Calculated properties

Compound & Method & Remark & Si-Cl distance in the transition state (breaking bond) [Å] & Net Bader charge on the adsorbate in the transition state [e] & Zero-point correction to the forward barrier [eV] \\
\hline
the reaction SiClN(C(CH3)(NCH3))(CH3)* → SiN(C(CH3)(NCH3))(CH3)* + Cl* on Si-terminated IrSi(011) (axes b < a < c) & rev-vdW-DF2 & the saddle has no imaginary mode on a rigid slab & 2.31 & 0.17 & -0.02 \\